Task: estimate the HSE result for RbAgGeF6 in F-43m.
Answer: magnetic moment 0.00 μB/atom

Q: What does r²SCAN give for trigonal CeZr6Sn16TcO48 in No. 162 (remark: the magnetic order is undecided)?
A: The magnetic moment is 0.04 μB/atom.

Task: estimate the HSE result for monoclinic RbLiO (rubidium lithium oxide) in No. 11.
Answer: magnetic moment 0.00 μB/atom

Task: estimate the GGA-PBEsol result for cubic ScTiC (scandium titanium carbide) in No. 216.
Answer: magnetic moment 0.00 μB/atom

Q: What does GGA-PBEsol give for CsNdNb2O7 in Pmc21 (remark: 4f moments left out)?
A: The magnetic moment is 0.00 μB/atom.

Q: What does r²SCAN give for SiS2 in I41/acd?
A: The magnetic moment is 0.00 μB/atom.

Task: estimate the r²SCAN result for LaPS4 in I41/acd.
Answer: magnetic moment 0.00 μB/atom

Q: What does r²SCAN+rVV10 give for trigonal Ga2AlGe3As3O18 in No. 150?
A: The magnetic moment is 0.00 μB/atom.